Simulation summary

[r2SCAN] CsAgF3 [I4/mcm], at 300 K: κ_lat = 1.7 W/mK, lattice thermal conductivity without isotope scattering = 1.7 W/mK, κph with boundary scattering for 100 nm grains = 1.5 W/mK, thermal diffusivity due to phonons = 0.78 mm²/s, CV/V = 2.15 MJ/(m³ K), anharmonic phonon linewidth as a percentage of phonon frequency (weighted by heat capacity) = 6.1
[r2SCAN] BeLiN [P2_1/c, monoclinic], T = 600 K: lattice thermal conductivity κL in the a direction = 7.4 W/mK, κ_lat (b axis) = 7.3 W/mK, κL along c = 13 W/mK
[r2SCAN+U] Cs3F9Fe2 [P6_3/mmc, hexagonal], T = 300 K: lattice thermal conductivity κL in the a direction = 0.82 W/mK, κ_lat (b axis) = 0.82 W/mK, κL along c = 1.0 W/mK
[r2SCAN] CuMg5O6 [C2/m, monoclinic], T = 300 K: κ_lat = 13 W/mK, lattice thermal conductivity without isotope scattering = 14 W/mK, κph with boundary scattering for 100 nm grains = 8.0 W/mK, thermal diffusivity due to phonons = 4.0 mm²/s, CV/V = 3.36 MJ/(m³ K), anharmonic phonon linewidth as a percentage of phonon frequency (weighted by heat capacity) = 1.4
[r2SCAN] AgAsS3Zn [Cc, monoclinic], T = 300 K: κ_lat = 0.68 W/mK, lattice thermal conductivity without isotope scattering = 0.69 W/mK, κph with boundary scattering for 100 nm grains = 0.52 W/mK, thermal diffusivity due to phonons = 0.38 mm²/s, CV/V = 1.82 MJ/(m³ K), anharmonic phonon linewidth as a percentage of phonon frequency (weighted by heat capacity) = 5.9
[r2SCAN+rVV10] SnTe4Y4 [C2/m, monoclinic], T = 300 K (remark: metallic, and in good metals electrons carry most of the heat; the lattice part leaves out scattering by electrons, so may be too high): lattice thermal conductivity κL in the a direction = 3.5 W/mK, κ_lat (b axis) = 6.1 W/mK, κL along c = 3.9 W/mK
[r2SCAN] AuCuGa2O4 [P-6m2, hexagonal], T = 300 K: κ_lat = 20 W/mK, lattice thermal conductivity without isotope scattering = 20 W/mK, κph with boundary scattering for 100 nm grains = 10 W/mK, thermal diffusivity due to phonons = 7.1 mm²/s, CV/V = 2.83 MJ/(m³ K), anharmonic phonon linewidth as a percentage of phonon frequency (weighted by heat capacity) = 1.5
[r2SCAN] CuP3Si2 [Imm2, orthorhombic], T = 300 K: κ_lat = 30 W/mK, lattice thermal conductivity without isotope scattering = 30 W/mK, κph with boundary scattering for 100 nm grains = 10 W/mK, thermal diffusivity due to phonons = 15 mm²/s, CV/V = 1.91 MJ/(m³ K), anharmonic phonon linewidth as a percentage of phonon frequency (weighted by heat capacity) = 0.63
[r2SCAN] CsFO3U [P2_1/m, monoclinic], T = 300 K: κ_lat = 1.5 W/mK, lattice thermal conductivity without isotope scattering = 1.5 W/mK, κph with boundary scattering for 100 nm grains = 1.3 W/mK, thermal diffusivity due to phonons = 0.83 mm²/s, CV/V = 1.82 MJ/(m³ K), anharmonic phonon linewidth as a percentage of phonon frequency (weighted by heat capacity) = 6.0
[r2SCAN] orthorhombic BiO4Ta, T = 300 K: κ_lat = 3.5 W/mK, lattice thermal conductivity without isotope scattering = 3.5 W/mK, κph with boundary scattering for 100 nm grains = 2.9 W/mK, thermal diffusivity due to phonons = 1.5 mm²/s, CV/V = 2.36 MJ/(m³ K), anharmonic phonon linewidth as a percentage of phonon frequency (weighted by heat capacity) = 2.8
[r2SCAN] La3ONS2 [C2/m], at 600 K: lattice thermal conductivity κL in the a direction = 2.3 W/mK, κ_lat (b axis) = 3.4 W/mK, κL along c = 1.6 W/mK
[r2SCAN] Hg2GeSiP4 [I-4], at 300 K: κ_lat = 2.5 W/mK, lattice thermal conductivity without isotope scattering = 2.5 W/mK, κph with boundary scattering for 100 nm grains = 1.4 W/mK, thermal diffusivity due to phonons = 1.5 mm²/s, CV/V = 1.67 MJ/(m³ K), anharmonic phonon linewidth as a percentage of phonon frequency (weighted by heat capacity) = 1.2
[r2SCAN+rVV10] Se4Sn3 [R-3m, rhombohedral], T = 300 K (remark: metallic, and in good metals electrons carry most of the heat; the lattice part leaves out scattering by electrons, so may be too high): lattice thermal conductivity κL in the a direction = 2.4 W/mK, κ_lat (b axis) = 2.4 W/mK, κL along c = 0.41 W/mK
[r2SCAN+rVV10] Ba2STe [R-3m, rhombohedral], T = 300 K: lattice thermal conductivity κL in the a direction = 3.3 W/mK, κ_lat (b axis) = 3.3 W/mK, κL along c = 4.0 W/mK
[r2SCAN] OSSrZn [Cmc2_1, orthorhombic], T = 300 K: κ_lat = 5.3 W/mK, lattice thermal conductivity without isotope scattering = 5.3 W/mK, κph with boundary scattering for 100 nm grains = 3.6 W/mK, thermal diffusivity due to phonons = 2.8 mm²/s, CV/V = 1.88 MJ/(m³ K), anharmonic phonon linewidth as a percentage of phonon frequency (weighted by heat capacity) = 1.8
[r2SCAN] diamond-cubic Ge, T = 300 K: κ_lat = 62 W/mK, lattice thermal conductivity without isotope scattering = 71 W/mK, κph with boundary scattering for 100 nm grains = 20 W/mK, thermal diffusivity due to phonons = 37 mm²/s, CV/V = 1.68 MJ/(m³ K), anharmonic phonon linewidth as a percentage of phonon frequency (weighted by heat capacity) = 0.42 [experiment: thermal conductivity = 0.63 W/(cm K), or 63 W/(m K)]